DFT results

TaTi (P-3m1) (superlattice with a 4 + 4 repeat) was studied in vdW-DF3-opt1, where its density of states N(E) averaged over approximately E_F ± 0.4 eV equals 1.350 states/eV per atom.
Within PET-OMat-S (machine-learned potential), TaWRu4In2 (R-3m) (superlattice with a 1 + 1 repeat) is found to have a G_VRH of 74.84 GPa, a VRH-averaged elastic modulus E of 201.8 GPa, a polycrystalline Poisson's ratio ν (Hill average) of 0.348, an aggregate compressional wave velocity V_P of 4.976 km s⁻¹, a transverse acoustic velocity v_T in polycrystalline form of 2.402 km s⁻¹ and an elastic Debye temperature θ_D of 319.1 K.
Within HSE06, tungsten tetraboride (Immm) (remark: doubtful: it includes the strain energy of another functional's geometry) is found to have a heat of formation of -0.12 eV atom⁻¹.
Ir3Co (I4/mmm) was studied in HSE06, where its density of states N(E) averaged over approximately E_F ± 0.4 eV equals 0.549 states/eV per atom, its spin polarization around the Fermi energy equals -14.38 % and its maximum local spin moment equals 2.341 μB.